First-principles data

compound, symmetry, case, theory, remark, result
W(110) deposited on orthorhombic perovskite-structured YAlO₃(001), -, -, r2SCAN+rVV10, -, equilibrium interfacial distance d0 1.80 Å
"Tm(0001)/AlN(0001)B stack, coincidence cell 2", -, -, r2SCAN+rVV10, this method failed a lab check: work of separation, ideal work of separation 3.52 J/m²
InAs–Al₀.₈₇₅Ga₀.₁₂₅As₀.₉₃₇₅Sb₀.₀₆₂₅ heterointerface on a (001) InP substrate, -, -, HSE06+SOC, -, conduction band offset of Al₀.₈₇₅Ga₀.₁₂₅As₀.₉₃₇₅Sb₀.₀₆₂₅ with respect to InAs 0.853 eV; valence band offset of InAs with respect to Al₀.₈₇₅Ga₀.₁₂₅As₀.₉₃₇₅Sb₀.₀₆₂₅ 0.376 eV; calculated band gap of InAs 0.319 eV; calculated band gap of Al₀.₈₇₅Ga₀.₁₂₅As₀.₉₃₇₅Sb₀.₀₆₂₅ 1.55 eV
hexagonal MoTiB₄, P6/mmm, "partner: sapphire(0001), face: (0 0 1)", r2SCAN, -, r2SCAN work of adhesion Wad to α-Al₂O₃(0001) 1.09 J/m²; wetting ratio on sapphire(0001) (r2SCAN) 0.16
P-3m1 HfS2(0001) on C2/c Nb2O5(001), -, -, r2SCAN+rVV10 with HSE06 band edges, -, valence band offset of HfS₂ with respect to Nb₂O₅ 2.22 eV; conduction band offset of HfS₂ with respect to Nb₂O₅ -0.0416 eV
Pnma SrCaSi(001) on P3221 SiO2(10-10), -, -, r2SCAN+rVV10, -, closest atomic contact across the interface 2.28 Å
"In(001)/BaS(100), coincidence cell 2", -, -, r2SCAN+rVV10 with HSE06 band edges, this method failed a lab check: a barrier's change between two metals on one substrate, Schottky barrier to the conduction band 0.411 eV; Schottky barrier to the valence band 2.65 eV
Fm-3m KCl(100) on P3121 Te(10-10), -, -, r2SCAN+rVV10 with HSE06 band edges, -, valence band offset of KCl with respect to Te -2.87 eV; conduction band offset of KCl with respect to Te 3.31 eV